InB<sub>3</sub>N<sub>4</sub> [Amm2, #38], +0.75% (010) biaxial strain | mTASK | average electron effective mass 0.39 m_0
Ag<sub>2</sub>SiS<sub>3</sub> [Cc, #9] | r2SCAN | V/N 21 A^3/atom